ωB97M-V//r2SCAN+rVV10 run on 5-coordinated surface site of ScF3 (100), reaction ScCl* + F* + SiCl4(g) → ScCl2* + SiFCl3(g) at a top Sc atom (originally bonded to 5 F), in-plane supercell area: 1.62 nm2 (remark: not checked against measurements; a state may be metastable) finished: reaction energy of the ligand's uptake = -0.23 eV
PBEsol + non-self-consistent spin-orbit coupling on rescaled r2SCAN geometries run on TaN (tantalum nitride) (P-6m2, #187), isolated 0.72 nm thick (0001) slab, thickness 5 atomic layers, two Ta-terminated surfaces, plus an ordered top-side O adlayer, areal density 6.7 at./nm² (remark: a slightly lower magnetic state may exist) finished: density of states at the Fermi level (per atom of the conductor) = 0.521 states/(eV atom)
harmonic transition-state theory on optB88-vdW//rev-vdW-DF2 run on surface dissociation step C2H4(ad) → 2 CH2(ad) on molybdenum(321) (remark: the same calculation in rev-vdW-DF2 missed its lab check on barriers) finished: log10 of the forward rate constant in s⁻¹ (200 °C) = 6.2, log10 of the forward rate constant in s⁻¹ (300 °C) = 7.6, log10 of the forward rate constant in s⁻¹ (400 °C) = 8.6, log10 of the backward rate constant in s⁻¹ (300 °C, per site at unit coverages) = 5.8, log10 of the reaction probability per collision from the gas (300 °C) = 0.0
CCSD(T)//ωB97X-D3(BJ) run on SiH2Cl2 + HCOOH → SiHCl2OCHO + H2 (gas-phase protonolysis) finished: reaction enthalpy at 298 K = -81.0 kJ/mol
DFT (PBEsol) run on hydroxylated wz-ZnO(0001) with 5.6 OH per nm² in bridging positions, band of the symmetric C-H stretch of CH3 bonded to Si (3 modes per cell) at the reacting site after the step O-H* + SiMe3(NMe2) → O-SiMe3* + HNMe2, slab model with a cell area of 1.1 nm² (remark: the slab has an unscreened polarization field; the product may have lower forms) finished: mean length of the stretching bonds = 1.105 Å
ωB97M-V/C-PCM//B3LYP-D4 with no outer waters run on aqueous equilibrium [Sc(H2O)7]³⁺ + C2H4O7P2⁴⁻ ⇌ [Sc(C2H5O7P2)(OH)(H2O)3]⁻ + 3 H2O, ligand, in any protonation state: 1-hydroxyethane-1,1-diphosphonate (remark: the same calculation in ωB97M-V/SMD missed its lab check) finished: log10 of the binding constant at 25 °C = 74.8
r2SCAN meta-GGA run on baddeleyite (zirconia), selenium-on-oxygen substitution, charge 0, on the O site with 3 Zr at 2.05 to 2.16 Å, atom: Zr with 7 O at 2.05 to 2.32 Å and 1 Se at 3.39 Å, 3.4 Å from the defect finished: Bader charge of Zr (ground state) = 2.66 e, change in the Bader charge of Zr (from the perfect crystal) = 0.00 e
r2SCAN meta-GGA run on nitrogen-on-oxygen substitutional defect in amorphous indium-gallium-zinc oxide (In:Ga:Zn molar ratio of 2:1:3), E_F at CBM, vs. ½N2 and ½O2, original O-site coordination: 1 Ga (1.78 Å) + 2 Zn (1.88, 1.97 Å) (remark: a learned potential made the glass; not checked against measurements, and a related check on crystals missed; a single hole may be bound too weakly; one site in one model) finished: formation energy (charge 0) = 4.29 eV